Computed values

compound & space group & theory & energy relative to the Imma order [meV/atom] \\
\hline
Cs$_2$Rb$_2$TeSe & Aem2 & r2SCAN & -0.200 \\